When V_Ta^× (11-fold site) in Ta5Al3 [Fmmm] (32-atom supercell) is calculated with HSE03+SOC, the near-Fermi-level density of states (DOS, window half-width ≈ 0.4 eV) is 0.442 states/eV per atom. We ran PET-OMat-S (machine-learned potential) on Co4Fe4Pd3PtNi4 [C2/m] and found that its heat of formation is -0.01 eV per atom. We ran mBEEF on v_Ti^× (site 4 of 4) in ZrTi4VN6 [P1] (36-atom supercell) and found that its near-Fermi-level density of states (DOS, window half-width ≈ 0.4 eV) is 0.334 states/eV per atom. We ran r2SCAN on CsRb3Mg4P4 [I4mm] and found that its electron effective mass m* is 0.29 m₀. We ran LDA on Te_i^× in WMo3S7Te [Pm] (vs. pure elements, 24 atoms/cell) (remark: doubtful: it includes the strain energy of another functional's geometry) and found that its ΔEf is 2.35 eV. We ran PBEsol on BaPdBiSb [Cmcm] and found that its lowest zone-center optical phonon frequency (negative if imaginary) is 40.75 cm^-1. When the (10-11) surface of PdCu2Sn4 [R-3m] (11.0-Å-thick slab) is calculated with rMS-RPBEl, the near-Fermi-level density of states (DOS, window half-width ≈ 0.2 eV) is 0.404 states/eV per atom. When Fe_Zr in CdI2-type zirconium ditelluride (substitution level 1/9) is calculated with LDA, the near-Fermi-level density of states (DOS, window half-width ≈ 0.4 eV) is 0.450 states/eV per atom, the near-EF spin polarization is -8.43 %, the net magnetic moment of the simulation cell (spin only) is 3.112 Bohr magnetons and the maximum atom-resolved spin moment is 2.870 Bohr magnetons. We ran rev-vdW-DF2 on V_I^× in H6CdI2C2N2O2 [P-1] (30-atom supercell) and found that its net magnetic moment of the simulation cell (spin only) is 1 Bohr magnetons and its maximum atom-resolved spin moment is 0.272 Bohr magnetons. We ran r2SCAN on the (100) surface of La4RuIr [Cmmm] (18.8-Å-thick slab) and found that its electron work function is 2.62 eV. We ran PET-OMat-S (machine-learned potential) on KCuS [Pnma] and found that its volume is 29.9 Å³/atom. We ran HSE06 on the (001) surface of Fe2Pd5 [C2/c] (3.5 Å film) (remark: doubtful: the cells may be in different spin or electronic states, so their differences needn't come from the stated change) and found that its magnetic moment is 1.18 Bohr magnetons per atom.